First-principles data

Calculations on C24H22K2O12P4 (P-1) with r2SCAN+rVV10 yield an E above hull of 110 meV/atom, a crystal binding energy relative to isolated atoms of 5.16 eV/atom and a theoretical density of 1.81 g/cc. Calculations on Na3NpO4(OH)2 (Fdd2) with HSE06 yield a calculated VBM–CBM gap of 3.6 eV. Calculations on NiPt (P-6m2) with r2SCAN yield a lightness in the CIE L*a*b* color space of 87, a CIELAB a* (+ red, − green) of 1, a CIELAB b* (+ yellow, − blue) of 5 and a CIELAB chroma C* of 5. With r2SCAN, we obtain for LaYSc4 (Cmcm) a net magnetic moment μ of 0.0 μB/atom. Calculations on TbCoSi (Pnma) with r2SCAN yield a C44 of 87.8 GPa, a C55 of 66.2 GPa and a C66 of 88.0 GPa. With r2SCAN, we obtain for TaFeB2 (Pnma) a V/N of 10 A^3/atom. Calculations on BaLaON (Pca21) with r2SCAN with spin–orbit coupling yield a valence-band spin splitting Δv of 32 meV, a coefficient α of the SOC-induced valence-band spin splitting of 0.31 eV Å and a CB spin splitting of 0.00 meV. With r2SCAN, we obtain for CrNiSi (Pnma) a zz component of the Cr electric-field-gradient tensor in its principal axis system of -1.39 ×10²¹ V/m², an EFG asymmetry parameter η at the Cr site of 0.24, a Cr quadrupolar coupling constant CQ (absolute value) of 5.06 MHz, a highest nuclear quadrupole resonance frequency of chromium of 2.55 MHz, a zz component of the Ni electric-field-gradient tensor in its principal axis system of -2.10 ×10²¹ V/m² and an EFG asymmetry parameter η at the Ni site of 0.68. With r2SCAN+rVV10, we obtain for C5H6ClN3O (P21/c) a CBM effective mass of 7.10 mₑ. With r2SCAN, we obtain for TlCu2O4 (C2/c) an E above hull of 0.0 meV/atom, a crystal binding energy relative to isolated atoms of 3.78 eV/atom, a theoretical density of 8.59 g/cc and a heat of formation with spin-orbit effects included of -0.729 eV/atom. Calculations on SrMgCuSn2 (I-4m2) with r2SCAN yield a Mg quadrupolar coupling constant CQ (absolute value) of 3.76 MHz, a highest nuclear quadrupole resonance frequency of magnesium of 1.13 MHz, a zz component of the Cu electric-field-gradient tensor in its principal axis system of -0.81 ×10²¹ V/m², an EFG asymmetry parameter η at the Cu site of 0.00, a Cu quadrupolar coupling constant CQ (absolute value) of 4.31 MHz and a highest nuclear quadrupole resonance frequency of copper of 2.16 MHz. With r2SCAN+rVV10, we obtain for Rb2Ho2PaSe6 (C2/m) a me* at 2° from a of 1.7 mₑ, a conduction-band effective mass along b of 1.9 mₑ and a me* (2° from c*) of 2.9 mₑ. Calculations on La5CuPb3 (P63/mcm) with r2SCAN yield a plasma frequency of 1.81 eV, a √⟨v_F²⟩ of 2.45 ×10⁵ m/s, a ρ0 × λ of 40.6 ×10⁻¹⁶ Ω m², a smallest intraband plasma frequency of 1.21 eV, a max. plasma freq. of 2.63 eV and a ρλ product along the best axis of 20.1 ×10⁻¹⁶ Ω m². Calculations on rubidium hexahydroxostannate (Rb2Sn(OH)6) (R-3) with r2SCAN yield an average Rb Bader charge of 0.87 e, an average Sn Bader charge of 2.58 e, an average O Bader charge of -1.30 e and an average H Bader charge of 0.58 e. Calculations on NiSbP (P213) with r2SCAN yield a zz component of the Ni electric-field-gradient tensor in its principal axis system of -2.11 ×10²¹ V/m², an EFG asymmetry parameter η at the Ni site of 0.00, a Ni quadrupolar coupling constant CQ (absolute value) of 8.25 MHz, a highest nuclear quadrupole resonance frequency of nickel of 4.12 MHz, a zz component of the Sb electric-field-gradient tensor in its principal axis system of 9.84 ×10²¹ V/m² and an EFG asymmetry parameter η at the Sb site of 0.00. Calculations on Na2NiCoF6 (P21/c) with r2SCAN+U yield an average atomic basin volume of sodium from Bader analysis of 8.0 Å^3, an average atomic basin volume of nickel from Bader analysis of 8.7 Å^3, an average atomic basin volume of cobalt from Bader analysis of 9.1 Å^3 and an average atomic basin volume of fluorine from Bader analysis of 13.5 Å^3. Calculations on Ba2CoF6 (C2/m) with r2SCAN+U shifted to the HSE06 gap yield an E_onset (direct absorption, α = 1/μm) of 7.10 eV, a calculated absorption onset relative to the band gap of 2.10 eV, an E_onset (direct absorption, α = 10/μm) of 8.34 eV, an α_dir(589 nm) of 0.00 per μm and an ideal solar conversion efficiency of a 0.5 micron thick PV cell without phonon-assisted absorption of 0.0 %. Calculations on Y6Al7 (R-3m) with r2SCAN yield a plasma frequency of 2.93 eV, a √⟨v_F²⟩ of 3.47 ×10⁵ m/s, a ρ0 × λ of 22.5 ×10⁻¹⁶ Ω m², a smallest intraband plasma frequency of 2.37 eV, a max. plasma freq. of 3.17 eV and a ρλ product along the best axis of 19.6 ×10⁻¹⁶ Ω m². In experiments on K2MnF6 (Fm-3m), the density is 2.891 g/cm³ (cubic, K2PtCl6 type, X-ray diffraction). With r2SCAN+U, we obtain for cubic potassium hexafluoromanganate(IV) an E above hull of 5 meV/atom and a theoretical density of 3.06 g/cc. Calculations on YFe2Ni (R-3m) with r2SCAN yield a plasma frequency of 3.13 eV, a √⟨v_F²⟩ of 2.81 ×10⁵ m/s, a ρ0 × λ of 17.9 ×10⁻¹⁶ Ω m², a smallest intraband plasma frequency of 3.02 eV, a max. plasma freq. of 3.34 eV and a ρλ product along the best axis of 17.9 ×10⁻¹⁶ Ω m². Calculations on NbNiAuAl (P4mm) with r2SCAN yield an ε1 at 633 nm of 3.7 and an imaginary dielectric function ε2(633 nm) of 18. With r2SCAN, we obtain for Sr2Pd6AuGe (C2/m) an ε1 at 633 nm of 1.3 and an imaginary dielectric function ε2(633 nm) of 21. With r2SCAN, we obtain for CaIn2 (Imma) a V/N of 27 A^3/atom. Calculations on CaCuScTeS2 (Cmcm) with r2SCAN shifted to the HSE06 gap yield a refractive index na at 589 nm of 3.12, a refractive index at 589 nm for light polarized along b of 2.96 and an index of refraction along c at a wavelength of 589 nm of 3.59. With r2SCAN, we obtain for YTiRu2 (P4/mmm) a C11 of 305 GPa, a C12 of 83.9 GPa, a C13 of 101 GPa, a C33 of 280 GPa, a C44 of 52.5 GPa and a C66 of 48.0 GPa. Calculations on Ti45Se16 (C2/m) with r2SCAN yield a C44 of 87.2 GPa, a C55 of 61.0 GPa, a C66 of 88.4 GPa, a C15 of 6.2 GPa, a C25 of 2.9 GPa and a C35 of -2.4 GPa. Calculations on KMnGeF5 (C2/c) with r2SCAN+U yield an energy offset ΔE to the next same-spin valence band of 0.08 eV. With r2SCAN, we obtain for full-Heusler Fe2NbAl (Fm-3m) an E_f of -0.2 eV/atom. With r2SCAN, we obtain for CaCrGe3 (P63/mmc) an average Ca Bader charge of 1.39 e, an average Cr Bader charge of 0.68 e and an average Ge Bader charge of -0.69 e. With r2SCAN+rVV10, we obtain for NaAsI4 (C2/c) an average atomic basin volume of sodium from Bader analysis of 10.0 Å^3, an average atomic basin volume of arsenic from Bader analysis of 19.3 Å^3 and an average atomic basin volume of iodine from Bader analysis of 47.8 Å^3. With r2SCAN+rVV10, we obtain for Rb2ZnSeS (P21/m) an E_f of -1.1 eV/atom. With r2SCAN, we obtain for VCr2Pt9 (P4/mmm) a zz component of the V electric-field-gradient tensor in its principal axis system of -1.72 ×10²¹ V/m², an EFG asymmetry parameter η at the V site of 0.00, a V quadrupolar coupling constant CQ (absolute value) of 2.16 MHz, a highest nuclear quadrupole resonance frequency of vanadium of 0.463 MHz, a zz component of the Cr electric-field-gradient tensor in its principal axis system of -0.30 ×10²¹ V/m² and an EFG asymmetry parameter η at the Cr site of 0.00.